Relaxed structures from a DFT study of these cases:
- a Si dangling bond (backed by three O) with Al in place of the Si near the interface of SiO2 on Si0.75Ge0.25(001) strained to Si
- a Si dangling bond (backed by three O) near the interface of SiO2 on Si0.75Ge0.25(001) strained to Si

They can include metastable forms and reference structures, such as a clean host or a free molecule. Learned potentials proposed many of the starting structures, and made any amorphous part.

A periodic cell (AlGe20H5O69Si112), relaxed in r2SCAN:
207
Lattice="10.8886 0 0 0 10.8886 0 0.5327 0.1803 30.2467" pbc="T T T"
O 2.809 8.235 0.157
O 8.34 2.737 0.263
Si 4.407 4.13 0.615
Si 1.658 7.128 0.578
Si 3.942 9.345 0.638
Si 1.256 1.326 0.728
Si 7.264 1.585 0.765
Si 7.432 7.401 0.774
Si 9.115 9.124 0.765
Si 9.433 3.827 0.851
Si 2.816 5.437 1.827
Si 2.814 0.067 1.96
Si 5.678 2.785 2.042
Si 8.299 5.551 1.983
Si 0.083 8.215 1.953
Si 5.571 8.231 1.963
Si 8.29 10.876 2.113
Si 0.058 2.676 2.191
Si 4.207 1.426 3.317
Si 1.51 4.12 3.33
Si 4.196 6.794 3.259
Si 1.464 9.569 3.33
Si 6.985 4.165 3.4
Si 9.693 6.829 3.379
Si 6.846 9.581 3.421
Si 9.625 1.312 3.514
Si 2.862 8.192 4.65
Si 2.876 2.786 4.709
Ge 5.524 5.463 4.745
Si 8.293 8.213 4.714
Ge 5.496 0.05 4.792
Si 8.309 2.777 4.777
Ge 0.137 5.445 4.768
Ge 0.125 10.841 4.833
Ge 1.52 1.414 6.145
Ge 1.533 6.862 6.137
Ge 6.941 6.857 6.142
Si 4.148 9.519 6.138
Ge 6.928 1.431 6.175
Si 4.188 4.097 6.161
Si 9.66 4.08 6.177
Si 9.609 9.501 6.189
Si 8.3 5.448 7.52
Si 2.864 5.466 7.542
Si 5.539 8.211 7.524
Si 11 8.178 7.535
Si 2.841 10.891 7.531
Si 8.289 10.905 7.545
Si 11.012 2.741 7.553
Si 5.547 2.776 7.552
Si 4.184 1.396 8.87
Si 9.636 1.386 8.915
Si 1.51 4.084 8.892
Si 6.948 4.101 8.901
Si 4.203 6.847 8.909
Si 9.649 6.808 8.88
Si 1.475 9.534 8.89
Si 6.913 9.55 8.891
Si 8.291 8.176 10.218
Si 2.879 2.753 10.269
Si 8.298 2.76 10.292
Ge 10.999 5.416 10.27
Ge 5.57 5.454 10.291
Si 2.847 8.215 10.275
Ge 5.521 10.922 10.268
Ge 10.991 10.876 10.297
Si 9.593 9.484 11.645
Ge 1.532 1.384 11.68
Ge 6.889 1.426 11.701
Si 4.216 4.08 11.693
Si 9.655 4.075 11.705
Ge 1.512 6.802 11.672
Ge 6.976 6.844 11.697
Si 4.164 9.578 11.683
Si 11.037 2.728 13.05
Si 10.933 8.111 13.006
Si 5.554 8.245 12.998
Si 8.22 10.832 12.986
Si 2.908 5.441 13.07
Si 8.333 5.441 13.097
Si 2.856 10.914 13.134
Si 5.534 2.792 13.159
Si 9.604 1.294 14.25
Si 1.417 9.437 14.313
Si 1.553 4.063 14.411
Si 4.267 6.893 14.373
Si 6.879 9.534 14.429
Si 6.976 4.14 14.503
Si 9.646 6.806 14.5
Si 4.182 1.429 14.559
Si 10.894 10.755 15.585
Si 8.375 2.658 15.702
Si 2.804 8.167 15.699
Ge 11.088 5.414 15.821
Ge 5.767 5.742 15.842
Si 8.271 8.224 15.806
Si 3.023 2.977 15.949
Ge 5.58 10.928 15.9
O 1.072 0.899 16.285
Si 10.076 3.618 16.989
Si 7.298 1.168 17.149
Si 4.205 4.606 17.085
Si 1.813 6.582 17.12
Si 3.957 9.625 17.087
Si 9.418 9.761 17.1
Si 0.809 2.001 17.446
O 2.316 2.623 17.45
Ge 6.938 7.177 17.498
O 3.025 5.612 17.648
O 8.368 10.912 17.65
H 3.029 10.548 17.799
H 9.641 3.984 18.349
O 5.013 3.987 18.357
O 1.102 7.225 18.434
O 9.989 8.972 18.424
O 6.799 2.017 18.45
Si 5.339 8.566 18.593
O 11.207 1.182 18.754
Si 6.314 3.411 19.114
O 7.541 4.48 19.161
O 9.588 6.418 19.181
Si 10.628 7.674 19.169
Si 8.009 6.032 19.388
O 5.959 9.837 19.451
O 4.726 7.536 19.724
Si 10.927 1.209 20.344
O 5.841 3.107 20.613
O 9.336 1.152 20.705
O 11.036 8.124 20.665
O 0.677 2.579 20.88
O 4.668 0.768 21.006
O 7.761 6.336 20.98
Si 5.657 10.386 20.951
O 0.712 10.757 20.972
O 3.263 2.925 21.26
Si 4.545 7.655 21.334
Si 4.729 2.318 21.471
O 1.616 4.943 21.567
Si 10.946 9.422 21.627
O 7.051 10.867 21.584
O 3.02 7.264 21.696
Si 8.606 0.243 21.845
Si 1.782 3.328 21.777
O 4.942 9.172 21.765
O 9.369 9.706 21.892
O 5.489 6.624 22.13
Si 6.989 6.103 22.395
Si 2.328 6.049 22.509
O 6.985 4.545 22.858
O 5.242 2.489 23
O 0.807 9.13 23.018
O 8.752 0.986 23.265
O 1.49 2.848 23.29
O 3.474 5.237 23.319
O 1.307 6.627 23.605
O 7.596 6.976 23.619
Si 6.215 3.489 23.829
H 1.931 3.279 24.029
Si 0.634 7.989 24.152
O 9.968 7.669 24.352
Si 8.123 1.229 24.725
O 7.241 2.585 24.688
O 5.324 4.333 24.884
Si 3.925 5.128 24.857
Si 8.545 7.223 24.906
O 7.213 10.832 25.152
O 2.728 4.261 25.541
O 4.098 6.583 25.52
O 1.28 8.472 25.521
O 9.364 1.446 25.74
O 8.669 5.837 25.753
O 8.018 8.408 25.886
O 5.491 8.836 25.918
Si 6.923 9.577 26.143
O 0.801 2.672 26.412
Si 4.64 7.639 26.63
Si 2.068 3.574 26.846
Si 10.179 2.255 26.869
Al 1.892 8.956 26.998
O 9.406 3.648 27.166
Si 9.011 5.216 27.205
O 3.404 8.323 27.383
O 3.191 2.636 27.519
O 5.407 4.126 27.651
O 5.569 6.799 27.669
O 6.959 10.184 27.653
O 10.263 6.067 27.836
O 1.672 4.756 27.87
O 1.087 10.121 27.892
O 5.401 1.438 27.976
O 10.289 1.272 28.155
Si 4.622 2.826 28.236
O 7.712 5.343 28.151
Si 6.115 5.43 28.329
Si 6.193 0.234 28.726
Si 0.606 5.563 28.771
Si 10.948 10.858 28.875
O 1.406 6.814 29.437
O 9.848 9.791 29.431
H 7.682 7.359 29.584
O 5.145 10.205 29.554
O 7.257 0.955 29.7
O 4.413 3.145 29.815
H 2.319 2.372 29.914
O 10.886 4.564 29.868
O 5.771 5.388 29.922
O 0.792 0.432 30.24

A periodic cell (AlGe20H5O69Si112), relaxed in HSE06:
207
Lattice="10.8886 0 0 0 10.8886 0 0.5327 0.1803 30.2467" pbc="T T T"
O 2.82 8.217 0.189
O 8.336 2.73 0.297
Si 4.42 4.129 0.63
Si 1.671 7.11 0.608
Si 1.265 1.309 0.747
Si 3.947 9.331 0.663
Si 7.264 1.575 0.788
Si 7.449 7.394 0.805
Si 9.132 9.121 0.785
Si 9.435 3.813 0.876
Si 2.835 5.432 1.853
Si 2.813 0.046 1.983
Si 8.307 5.541 2.008
Si 0.093 8.203 1.972
Si 5.582 8.221 1.981
Si 5.678 2.774 2.057
Si 8.297 10.867 2.13
Si 0.066 2.661 2.206
Si 4.206 1.415 3.33
Si 1.52 4.108 3.341
Si 4.207 6.789 3.279
Si 6.988 4.154 3.413
Si 9.699 6.821 3.394
Si 1.468 9.553 3.351
Si 6.854 9.571 3.433
Si 9.63 1.304 3.528
Si 2.881 2.776 4.72
Si 2.87 8.182 4.664
Si 8.299 8.204 4.723
Ge 5.5 0.041 4.8
Si 8.314 2.769 4.786
Ge 0.146 5.434 4.776
Ge 5.53 5.454 4.758
Ge 0.127 10.83 4.845
Ge 1.539 6.851 6.146
Si 4.152 9.511 6.147
Ge 1.523 1.406 6.154
Ge 6.932 1.423 6.181
Si 4.19 4.088 6.17
Si 9.665 4.071 6.183
Ge 6.947 6.85 6.151
Si 9.61 9.491 6.199
Si 8.306 5.438 7.523
Si 2.869 5.455 7.549
Si 5.542 8.204 7.529
Si 11.003 8.169 7.538
Si 2.845 10.882 7.536
Si 8.291 10.896 7.549
Si 11.014 2.734 7.557
Si 5.55 2.768 7.556
Si 4.186 1.389 8.87
Si 9.636 1.38 8.915
Si 1.512 4.075 8.893
Si 6.952 4.093 8.9
Si 4.204 6.841 8.91
Si 9.651 6.8 8.879
Si 1.478 9.525 8.889
Si 6.916 9.542 8.892
Si 8.294 8.169 10.213
Si 2.882 2.745 10.264
Si 8.298 2.753 10.289
Ge 5.573 5.447 10.286
Ge 11.002 5.411 10.267
Si 2.847 8.208 10.272
Ge 5.524 10.916 10.267
Ge 10.992 10.868 10.291
Si 9.594 9.477 11.637
Ge 1.534 1.376 11.672
Ge 6.89 1.421 11.701
Si 4.217 4.073 11.684
Si 9.653 4.069 11.697
Ge 1.512 6.797 11.671
Ge 6.976 6.838 11.691
Si 4.161 9.573 11.676
Si 11.036 2.722 13.034
Si 10.932 8.111 13
Si 5.55 8.24 12.985
Si 8.223 10.821 12.977
Si 2.912 5.433 13.059
Si 8.331 5.434 13.085
Si 2.856 10.907 13.126
Si 5.529 2.787 13.152
Si 9.608 1.289 14.232
Si 1.419 9.435 14.307
Si 1.552 4.055 14.39
Si 4.266 6.888 14.36
Si 6.873 9.526 14.413
Si 4.177 1.423 14.548
Si 6.972 4.136 14.486
Si 9.639 6.805 14.482
Si 10.89 10.752 15.572
Si 8.371 2.65 15.671
Si 2.806 8.16 15.687
Ge 11.087 5.412 15.787
Ge 5.767 5.74 15.828
Si 8.255 8.212 15.788
Si 3.01 2.971 15.931
Ge 5.576 10.919 15.884
O 1.055 0.88 16.304
Si 10.068 3.621 16.949
Si 7.297 1.165 17.124
Si 4.199 4.598 17.063
Si 1.81 6.571 17.096
Si 3.96 9.614 17.079
Si 9.403 9.751 17.066
Si 0.795 2.01 17.432
O 2.301 2.625 17.426
Ge 6.932 7.17 17.493
O 3.02 5.603 17.623
O 8.364 10.907 17.617
H 3.029 10.538 17.781
O 5.015 3.981 18.327
H 9.621 4.002 18.299
O 6.801 2.022 18.418
O 1.087 7.21 18.403
O 9.981 8.955 18.378
Si 5.336 8.564 18.598
O 11.182 1.238 18.76
Si 6.31 3.407 19.091
O 7.535 4.475 19.149
Si 10.622 7.671 19.139
O 9.582 6.418 19.178
Si 8.007 6.022 19.383
O 5.947 9.84 19.448
O 4.738 7.538 19.737
Si 10.915 1.241 20.348
O 5.827 3.101 20.584
O 11.039 8.147 20.622
O 9.331 1.183 20.727
O 0.671 2.598 20.901
Si 5.652 10.392 20.946
O 0.701 10.777 20.943
O 4.66 0.77 21
O 7.761 6.317 20.975
O 3.257 2.929 21.261
Si 4.56 7.664 21.345
Si 4.723 2.32 21.457
O 1.624 4.95 21.593
Si 10.939 9.438 21.585
O 7.048 10.877 21.569
O 3.04 7.262 21.704
Si 8.6 0.247 21.841
Si 1.785 3.336 21.791
O 4.942 9.184 21.766
O 9.363 9.712 21.848
O 5.517 6.656 22.153
Si 7.008 6.106 22.401
Si 2.333 6.063 22.524
O 6.974 4.552 22.867
O 5.243 2.493 22.98
O 0.797 9.15 22.974
O 8.744 0.947 23.28
O 1.503 2.848 23.301
O 3.469 5.257 23.346
O 1.303 6.662 23.597
O 7.657 6.963 23.612
Si 6.207 3.484 23.823
H 1.933 3.281 24.042
Si 0.65 8.037 24.133
O 9.994 7.726 24.396
Si 8.116 1.221 24.732
O 7.234 2.573 24.668
O 5.309 4.306 24.887
Si 3.923 5.12 24.878
Si 8.573 7.238 24.915
O 7.204 10.836 25.183
O 1.339 8.556 25.465
O 2.721 4.259 25.559
O 4.114 6.564 25.552
O 9.357 1.459 25.739
O 8.717 5.857 25.764
O 8.004 8.409 25.886
O 5.487 8.828 25.948
Si 6.915 9.575 26.164
O 0.804 2.66 26.429
Si 4.636 7.631 26.656
Si 10.177 2.253 26.873
Si 2.067 3.566 26.861
Al 1.91 8.997 26.967
O 9.415 3.652 27.169
Si 9.027 5.221 27.215
O 3.389 8.318 27.386
O 3.197 2.638 27.532
O 5.418 4.119 27.67
O 5.552 6.794 27.707
O 6.946 10.18 27.674
O 1.663 4.737 27.889
O 10.27 6.059 27.873
O 1.077 10.119 27.883
O 5.395 1.435 28.011
O 10.277 1.258 28.149
O 7.713 5.353 28.135
Si 4.624 2.828 28.255
Si 6.121 5.425 28.344
Si 6.189 0.23 28.752
Si 0.61 5.544 28.802
Si 10.949 10.855 28.875
O 1.42 6.775 29.482
O 9.864 9.786 29.453
H 7.704 7.34 29.617
O 5.147 10.202 29.585
O 7.253 0.947 29.725
O 4.407 3.161 29.827
O 10.885 4.545 29.892
O 5.798 5.373 29.939
H 2.362 2.36 29.959
O 0.806 0.439 30.226
